crystal & space group & case & functional & work function φ [eV] \\
\hline
Nb$_{4}$VC$_{5}$ & - & film with its surfaces parallel to the (110) planes, parent-cubic {321} orientation, thickness of about 9 Å, with replacement of the outermost niobium by chromium & TM & 4.40 \\
ScHfP$_{2}$ & R$\bar{3}$m, rhombohedral & (10$\bar{1}$0) slab, film thickness 5.3 Å & r2SCAN meta-GGA & 4.21 \\